Calculated properties

At the r2SCAN, harmonic level, N1 Ta3 Zn2 (space group P4₁32) shows a top of the phonon spectrum by r2SCAN of 651 cm⁻¹, a lowest phonon among the waves that double the cell (negative if imaginary) by r2SCAN of 72 cm⁻¹, a ratio of the lowest phonon gap's upper edge to its lower (1 if there is no gap) by r2SCAN of 2.55 and a harmonic heat capacity per volume at 298 K by r2SCAN of 2.606 MJ/(m³·K).

At the r2SCAN's bands fitted to HSE06's (with spin-orbit coupling) level, Bi3 Sc1 Se6 (space group P2₁/m) shows a band gap of the bands used, in HSE06 with spin-orbit coupling of 0.56 eV.

At the r2SCAN level, Mg2 Ni2 Sn1 (space group P4/mbm) shows a volume of 17 Å³ per atom.

According to r2SCAN+rVV10, a Sn2 Th1(131) slab (space group Cmcm) has a surface energy of 1.2 J/m².

According to r2SCAN with the coupling to phonons, MgPd2In3 (space group Cmcm) has a Sommerfeld coefficient γ in r2SCAN, with any correction for spin-orbit coupling of 3.50 mJ/(mol K²).

At the r2SCAN+rVV10 level, an ordered Mg₀.₇₅Cd₀.₂₅O(010) slab (space group Pmn2₁) shows an ionization potential of 5.8 eV.

At the r2SCAN level, Zr2NbGe2 (space group P4/mbm) shows a density of 7.55 g/cm³, an energy above competing phases of 17 meV/atom, a cohesive energy of 5.95 eV/atom and a states at Fermi level of 0.38 per eV per atom.

According to r2SCAN, Cs1 Cu3 Er2 Se5 (space group Cmcm) has a formation energy of -1.3 eV per atom.

At the r2SCAN level, the (2-1-12) surface of CuMn2O6 (space group P-31m) shows a surface energy of 1.0 J/m².

According to r2SCAN, Au1 Gd1 Te2 (space group C2/m) has a bulk modulus of 34 GPa.

At the r2SCAN+rVV10 level, K2Mo2O7 (space group P-1) shows a formation energy of -2.3 eV per atom.

At the r2SCAN level, Al1 Fe3 H1 (space group Pm3̄m) shows a largest atomic moment of 2.36 μB, a magnetisation of 1.68 T, a size of the spin polarisation at Fermi level of 21 % and a lead of parallel spins over the best other order of 116 meV per magnetic atom.

According to Boltzmann equation in r2SCAN, In6TeO12 (space group R-3) has a share of the lattice thermal conductivity that is tunnelling between modes at 300 K by the Boltzmann equation in r2SCAN of 9.82 %, a ratio of the lattice thermal conductivity in r2SCAN at 300 K in the best direction to that in the worst of 1.34, a lattice thermal conductivity in r2SCAN at 300 K in the worst direction of 4.56 W/(m K), a mean width of the phonons, as a share of their frequency, in r2SCAN at 300 K of 2.4 % and a mean lattice thermal conductivity at 300 K by the Boltzmann equation in r2SCAN of 5.07 W/(m K).

According to r2SCAN+rVV10, Ag1 Cu1 Te3 Ti1 (space group C2/m) has a net magnetic moment of 0.0 μB per atom.

According to r2SCAN, Cd1 Mg2 Se4 Zn1 (space group I4̄2m) has a volume of 26 Å³ per atom.

At the r2SCAN level, Pd1 Sb2 Y2 (space group R3m) shows a bulk modulus of 78 GPa.

At the r2SCAN level, LiHfAu4 (space group C2/m) shows a bulk modulus of 113 GPa.

According to r2SCAN, with HSE06's ε∞, Ca3 Fe2 O12 Si1 Zr2 (space group I4₁/acd) has a highest vibration at Γ, with the longitudinal shift of 948 cm⁻¹ and a largest principal refractive index of 1.94.

At the G0W0@HSE06 (with r2SCAN's spin-orbit coupling added) level, Zn4TeSe3 (space group P-43m) (start: HSE06) shows a least direct gap by G0W0 from HSE06 with spin-orbit coupling of 2.42 eV and an excess of the least direct gap over the band gap by G0W0 from HSE06 with spin-orbit coupling of 0.00 eV.

According to HSE06, Ca1 N2 Zr1 (space group R3̄m) has a lattice thermal conductivity in its best direction at 300 K by the Boltzmann equation in HSE06 of 15.27 W/(m K).

According to r2SCAN+rVV10, WSeS (space group P-3m1) has a volume of 20 Å³ per atom.

According to a fit to the RPA's screening (on r2SCAN's bands), As1 Cd1 P1 Si1 (space group I2₁2₁2₁) has an inverse range of the screening of 1.22 Å⁻¹.

At the HSE06 level, Sr2NCl (space group R-3m) shows a calculated band gap of 2.9 eV.

According to r2SCAN+rVV10, ordered Bi₂Te₂.₅S₀.₅ (space group Cm) has a density of 7.41 g/cm³ and a cohesive energy of 2.83 eV/atom.